* 3C-SiC, point defect Pt$_\text{Si}$, 3C polytype, charge 0, spin 1, about Cs symmetry, nucleus: Pt with 4 C at 2.04 to 2.05 Å, part of the defect and with the most spin: HSE06 hybrid DFT (remark: transition-metal guests' couplings missed their lab check; the ground state is unsure; much of the isotropic part may be the PAW potential's error; the orbital term is left out, and may be large) isotropic hfcc for ¹⁹⁵Pt -538 MHz